Computed values

Formula, Symmetry, Functional, Result
tetragonal Hf4RhIr3, "I4/mmm, tetragonal", r²SCAN, imaginary dielectric function ε2 (interband only) at 3 eV 10; imaginary dielectric function ε2 (interband only) at 5 eV 13
monoclinic Hg2GaCl, "P21/m, monoclinic", r²SCAN+rVV10, imaginary dielectric function ε2 (interband only) at 3 eV 14; imaginary dielectric function ε2 (interband only) at 5 eV 4.6
HfPd5Zn, P4/mmm, r²SCAN, imaginary dielectric function ε2 (interband only) at 3 eV 21; imaginary dielectric function ε2 (interband only) at 5 eV 7.4
monoclinic AgAu3Ga, "P21/m, monoclinic", r²SCAN, imaginary dielectric function ε2 (interband only) at 3 eV 6.9; imaginary dielectric function ε2 (interband only) at 5 eV 5.0
tetragonal Sr2Ir4InSn3, "P-4m2, tetragonal", r²SCAN, imaginary dielectric function ε2 (interband only) at 0.5 eV 62; imaginary dielectric function ε2 (interband only) at 0.75 eV 53; imaginary dielectric function ε2 (interband only) at 1 eV 36; imaginary dielectric function ε2 (interband only) at 1.25 eV 26; imaginary dielectric function ε2 (interband only) at 1.5 eV 22; imaginary dielectric function ε2 (interband only) at 2 eV 17
D023-vanadium trialuminide, "I4/mmm, tetragonal", r²SCAN, imaginary dielectric function ε2 (interband only) at 3 eV 17; imaginary dielectric function ε2 (interband only) at 5 eV 17
monoclinic Y2Pt2Ge, "C2/c, monoclinic", r²SCAN, imaginary dielectric function ε2 (interband only) at 0.5 eV 60; imaginary dielectric function ε2 (interband only) at 0.75 eV 50; imaginary dielectric function ε2 (interband only) at 1 eV 37; imaginary dielectric function ε2 (interband only) at 1.25 eV 27; imaginary dielectric function ε2 (interband only) at 1.5 eV 19; imaginary dielectric function ε2 (interband only) at 2 eV 16
SnTaTe2, P63/mmc, r²SCAN+rVV10, imaginary dielectric function ε2 (interband only) at 3 eV 11; imaginary dielectric function ε2 (interband only) at 5 eV 10
orthorhombic Ni5Al3, "Cmmm, orthorhombic", r²SCAN, imaginary dielectric function ε2 (interband only) at 0.5 eV 46; imaginary dielectric function ε2 (interband only) at 0.75 eV 59; imaginary dielectric function ε2 (interband only) at 1 eV 37; imaginary dielectric function ε2 (interband only) at 1.25 eV 37; imaginary dielectric function ε2 (interband only) at 1.5 eV 32; imaginary dielectric function ε2 (interband only) at 2 eV 18
tetragonal Pd4Au3Sn, "I4/mmm, tetragonal", r²SCAN, imaginary dielectric function ε2 (interband only) at 3 eV 9.6; imaginary dielectric function ε2 (interband only) at 5 eV 5.7
tetragonal Ni2AuGa2, "P4/mbm, tetragonal", r²SCAN, imaginary dielectric function ε2 (interband only) at 3 eV 12; imaginary dielectric function ε2 (interband only) at 5 eV 11
hexagonal YScZn4, "P6/mmm, hexagonal", r²SCAN, imaginary dielectric function ε2 (interband only) at 0.5 eV 49; imaginary dielectric function ε2 (interband only) at 0.75 eV 58; imaginary dielectric function ε2 (interband only) at 1 eV 30; imaginary dielectric function ε2 (interband only) at 1.25 eV 22; imaginary dielectric function ε2 (interband only) at 1.5 eV 18; imaginary dielectric function ε2 (interband only) at 2 eV 11